[RPBE//rev-vdW-DF2] atomic H adsorbed on Rh(111) precovered with 7.0 Cl per nm², 1.01 nm² cell (remark: the same calculation in rev-vdW-DF2 missed its lab check on clean surfaces): ΔE_form, H2(g) reference = -0.08 eV, ΔΔE_ads vs. clean surface (positive = weaker binding) = 0.29 eV
[optB88-vdW//rev-vdW-DF2] Ru(cyclo[C(CH(CH2)(CH3))CHCHC(CH3)CHCH]) adsorbed on Ru(10-15) (remark: the same calculation in rev-vdW-DF2 missed its lab check): formation energy, ΔE_form, using solid Ru, CH4 gas and H2 gas as references = 6.22 eV